Bis(acetylacetonato)dioxomolybdenum adsorbed on a full inhibitor layer of butanethiol (bound by BuSH → C4H9S* + ½ H2; 5.6 per nm²), less one molecule per cell, on pristine TiN(100) (1.78 nm² surface unit cell, gas-phase pressure of 10 Pa) was studied in transition-state theory on rev-vdW-DF2//r2SCAN+rVV10 (remark: not checked against measurements; its electronic state is in doubt; the reference layer relaxed to a lower form; with estimated vibrations), where its log10 of the equilibrium fractional coverage by the intact molecule, ignoring reactions (250 °C) equals -10.2. Within r2SCAN+rVV10, the reaction Hf(NMe2)4 → C8H23HfN4* + H* (by C-H scission; Hf(NMe2)4 = tetrakis(dimethylamido)hafnium) at a full inhibitor layer of (dimethylamino)dimethyl(3,3,3-trifluoropropyl)silane (bound by SiMe2(C2H4CF3)(NMe2) → SiC6H13NF3* + CH3*; 1.3 per nm²) on clean W(110) surface (1.48 nm² of surface per supercell) (remark: not checked against measurements; an unconfirmed saddle; the inhibitors move aside, over an unknown barrier) is found to have a transition-state energy (relative to the separated reactants) of -0.54 eV, an activation barrier (from the adsorbed state) of 0.59 eV and a shift of the transition-state energy by the inhibitor (inhibited less uninhibited surface, each at its best site) of 3.08 eV. The reaction [C7H5O2]* + Hf(NMe2)4 → NMe2* + [C7H5O2]Hf(NMe2)3* (Hf(NMe2)4 = tetrakis(dimethylamido)hafnium) at a full inhibitor layer of benzoic acid (bound by PhCOOH + OH* → C7H5O2* + H2O; 5.0 per nm²), less one molecule per cell, on amorphous HfO2 with 6.7 OH per nm² (1.19 nm² cell, gas at 10 Pa) was studied in transition-state theory on rev-vdW-DF2//r2SCAN+rVV10 (remark: not checked against measurements; from a constrained structure, not a true saddle; one patch of a glass that a learned potential made; with estimated vibrations), where its log10 of the rate constant of the reaction from the adsorbed state in s⁻¹ (250 °C) equals -31.4. The reaction O-[C3H9Si]* + Ru(EtCp)(NC4H4) → O-Ru(NC4H4)* + [C3H9Si]EtCp (Ru(EtCp)(NC4H4) = (ethylcyclopentadienyl)(pyrrolyl)ruthenium) at a full inhibitor layer of (dimethylamino)trimethylsilane (bound by SiMe3(NMe2) + H* → SiC3H9* + C2H7N; 2.8 per nm²), less one molecule per cell, on amorphous SiO2 with 4.1 OH per nm² (1.45 nm² cell, gas at 10 Pa) was studied in transition-state theory on rev-vdW-DF2//r2SCAN+rVV10 (remark: not checked against measurements; a higher saddle may lie on the way; from a constrained structure, not a true saddle; one patch of a glass that a learned potential made; the slab has a lower form; with estimated vibrations), where its log10 of the rate constant of the reaction from the adsorbed state in s⁻¹ (250 °C) equals -25.6.